r2SCAN gives InZn₂Ag (space group Cm, No. 8) a mean Bader basin volume (Ag) of 19.9 Å³, a mean Bader basin volume (Zn) of 15.8 Å³ and a mean Bader basin volume (In) of 20.6 Å³.
r2SCAN predicts that Zn₂Pd₈Y (space group C2/m, No. 12) has a mean Bader basin volume (Y) of 13.0 Å³, a mean Bader basin volume (Pd) of 16.9 Å³ and a mean Bader basin volume (Zn) of 11.4 Å³.
r2SCAN gives GaRhRuZr (space group F4̄3m, No. 216) a mean Bader basin volume (Zr) of 12.0 Å³, a mean Bader basin volume (Ru) of 18.3 Å³, a mean Bader basin volume (Rh) of 18.2 Å³ and a mean Bader basin volume (Ga) of 12.9 Å³.
r2SCAN gives Sn₂Co₃Zr₂ (space group R3m, No. 160) a mean Bader basin volume (Zr) of 14.3 Å³, a mean Bader basin volume (Co) of 15.4 Å³ and a mean Bader basin volume (Sn) of 21.8 Å³.
r2SCAN+rVV10 gives C₉H₆S₂ (space group P1̄, No. 2) a mean Bader basin volume (C) of 10.5 Å³, a mean Bader basin volume (H) of 6.4 Å³ and a mean Bader basin volume (S) of 28.0 Å³.
r2SCAN gives Sr3Zn4 (space group Cmcm) a mean Bader basin volume (Sr) of 23.2 Å³ and a mean Bader basin volume (Zn) of 30.4 Å³.
r2SCAN predicts that NiTi₃C (space group Cmcm, No. 63) has a mean Bader basin volume (Ti) of 10.6 Å³, a mean Bader basin volume (Ni) of 20.6 Å³ and a mean Bader basin volume (C) of 13.3 Å³.
r2SCAN gives Pd₉Zr₂Sc (space group P4/mmm, No. 123) a mean Bader basin volume (Sc) of 10.0 Å³, a mean Bader basin volume (Zr) of 12.4 Å³ and a mean Bader basin volume (Pd) of 17.3 Å³.
r2SCAN gives Al₂Pt₂Pd (space group P4/mbm, No. 127) a mean Bader basin volume (Pd) of 17.5 Å³, a mean Bader basin volume (Pt) of 23.5 Å³ and a mean Bader basin volume (Al) of 5.2 Å³.
r2SCAN predicts that CaMg9Ag3 (space group C2/m) has a mean Bader basin volume (Ca) of 16.8 Å³, a mean Bader basin volume (Mg) of 12.7 Å³ and a mean Bader basin volume (Ag) of 50.4 Å³.
r2SCAN predicts that AuIrZr₄ (space group P4/mmm, No. 123) has a mean Bader basin volume (Zr) of 17.8 Å³, a mean Bader basin volume (Ir) of 25.1 Å³ and a mean Bader basin volume (Au) of 25.7 Å³.
r2SCAN+rVV10 predicts that C6H4F2 (space group P21/c) has a mean Bader basin volume (C) of 10.4 Å³, a mean Bader basin volume (H) of 6.2 Å³ and a mean Bader basin volume (F) of 15.3 Å³.
r2SCAN+rVV10 predicts that Rb₆ICl₅ (space group C2/m, No. 12) has a mean Bader basin volume (Rb) of 29.3 Å³, a mean Bader basin volume (I) of 58.6 Å³ and a mean Bader basin volume (Cl) of 40.9 Å³.
r2SCAN+rVV10 predicts that CoH₄C₆O₃ (space group P1̄, No. 2) has a mean Bader basin volume (Co) of 10.4 Å³, a mean Bader basin volume (H) of 6.3 Å³, a mean Bader basin volume (C) of 10.6 Å³ and a mean Bader basin volume (O) of 19.9 Å³.
r2SCAN gives In₅Mg (space group Cmmm, No. 65) a mean Bader basin volume (Mg) of 8.9 Å³ and a mean Bader basin volume (In) of 28.2 Å³.
r2SCAN gives ZnAuSb₂ (space group Cm, No. 8) a mean Bader basin volume (Au) of 24.1 Å³, a mean Bader basin volume (Zn) of 14.9 Å³ and a mean Bader basin volume (Sb) of 27.3 Å³.
r2SCAN gives V3CAs (space group Cmcm) a mean Bader basin volume (V) of 9.9 Å³, a mean Bader basin volume (C) of 10.9 Å³ and a mean Bader basin volume (As) of 19.4 Å³.
r2SCAN predicts that Ag7MgF12 (space group R-3) has a mean Bader basin volume (Ag) of 20.4 Å³, a mean Bader basin volume (Mg) of 4.3 Å³ and a mean Bader basin volume (F) of 15.2 Å³.
r2SCAN predicts that Sn₄La₃Sr₂ (space group P2₁/c, No. 14) has a mean Bader basin volume (Sr) of 23.3 Å³, a mean Bader basin volume (La) of 26.9 Å³ and a mean Bader basin volume (Sn) of 46.6 Å³.
r2SCAN predicts that Ni8Sb (space group I4/mmm) has a mean Bader basin volume (Ni) of 10.9 Å³ and a mean Bader basin volume (Sb) of 15.5 Å³.
r2SCAN gives Pd2Ag5Au5 (space group C2/m) a mean Bader basin volume (Pd) of 16.1 Å³, a mean Bader basin volume (Ag) of 15.5 Å³ and a mean Bader basin volume (Au) of 18.6 Å³.
r2SCAN+U predicts that PtNiSbO₆ (space group P4₂nm, No. 102) has a mean Bader basin volume (Ni) of 8.3 Å³, a mean Bader basin volume (Pt) of 11.8 Å³, a mean Bader basin volume (Sb) of 9.2 Å³ and a mean Bader basin volume (O) of 11.5 Å³.
r2SCAN predicts that TiCu₂S₃ (space group Cmc2₁, No. 36) has a mean Bader basin volume (Cu) of 13.5 Å³, a mean Bader basin volume (Ti) of 10.6 Å³ and a mean Bader basin volume (S) of 24.6 Å³.
r2SCAN+rVV10 gives Pu₂Se₃ (space group Pnma, No. 62) a mean Bader basin volume (Pu) of 21.0 Å³ and a mean Bader basin volume (Se) of 28.7 Å³.
r2SCAN gives Ho₃PON₄ (space group I4/mcm, No. 140) a mean Bader basin volume (Ho) of 12.6 Å³, a mean Bader basin volume (P) of 3.4 Å³, a mean Bader basin volume (O) of 11.3 Å³ and a mean Bader basin volume (N) of 13.0 Å³.
r2SCAN gives CaPt4Al6 (space group P-6m2) a mean Bader basin volume (Ca) of 13.5 Å³, a mean Bader basin volume (Pt) of 32.4 Å³ and a mean Bader basin volume (Al) of 6.8 Å³.
r2SCAN+rVV10 gives HfAc₃K₃S₈ (space group R3̄m, No. 166) a mean Bader basin volume (K) of 21.7 Å³, a mean Bader basin volume (Ac) of 25.4 Å³, a mean Bader basin volume (Hf) of 12.8 Å³ and a mean Bader basin volume (S) of 35.8 Å³.
r2SCAN predicts that Sc₂Te₃O₉ (space group Pnma, No. 62) has a mean Bader basin volume (Sc) of 8.7 Å³, a mean Bader basin volume (Te) of 16.8 Å³ and a mean Bader basin volume (O) of 14.4 Å³.
r2SCAN predicts that Sc4Ag3Al (space group P4/mmm) has a mean Bader basin volume (Sc) of 12.2 Å³, a mean Bader basin volume (Ag) of 27.6 Å³ and a mean Bader basin volume (Al) of 26.7 Å³.
r2SCAN gives ordered Rb₀.₂₅K₀.₅Li₀.₂₅H (space group Cmcm, No. 63) a mean Bader basin volume (Rb) of 32.1 Å³, a mean Bader basin volume (K) of 23.1 Å³, a mean Bader basin volume (Li) of 4.3 Å³ and a mean Bader basin volume (H) of 20.6 Å³.
r2SCAN gives Al₂PtPd₈ (space group C2/m, No. 12) a mean Bader basin volume (Pd) of 16.1 Å³, a mean Bader basin volume (Pt) of 19.0 Å³ and a mean Bader basin volume (Al) of 6.6 Å³.
r2SCAN gives Rh₄RuNi₅ (space group C2/m, No. 12) a mean Bader basin volume (Ni) of 10.6 Å³, a mean Bader basin volume (Ru) of 13.7 Å³ and a mean Bader basin volume (Rh) of 14.3 Å³.